## PtCo7Ge7Si (Cm), biaxially strained by -2% in the (010) plane
DFT-PBEsol results
strain energy: 5.860 meV per atom
mean biaxial stress (tension positive): -3.334 GPa

## NiSe (P42/mmc), -3% uniaxial strain along [001]
PET-OMat-S (machine-learned potential) results
strain energy: 5.517 meV per atom
applied uniaxial stress (σ > 0 for tension): -3.061 GPa

## HfRhGe (P-62m), +2% biaxial strain in the (0001) plane
DFT-r2SCAN results
remark: doubtful
strain energy: 7.768 meV per atom

## In3GaSe3S (P3m1), +2% biaxial (0001) strain at constant perpendicular cell length
MACE-MPA-0+D3(BJ) (machine-learned potential) results
strain energy: 6.947 meV per atom
mean biaxial stress (tension positive): 1.873 GPa